Computed values

Formula; Symmetry; Theory; Formation energy from the elements [eV per atom]
La2Cu4AgAl3; P-4m2; DFT-r2SCAN; -0.31
SrNi4Si6; I-42m; DFT-r2SCAN; -0.30